DFT results

BaSr3O3 (Ima2) by PBEsol+D3 (remark: doubtful) => directionally averaged hole effective mass (harmonic mean) 1.143 m₀
La4Ru3Cu (#25) by r2SCAN meta-GGA => crystal density 8.015 g/cc, mean nearest-neighbor separation 2.493 Å, lattice parameter a 4.411 Å, cell parameter along the b axis 4.579 Å, length of lattice vector c 9.462 Å, avg. 1NN shell distance (Ru site) 2.989 Å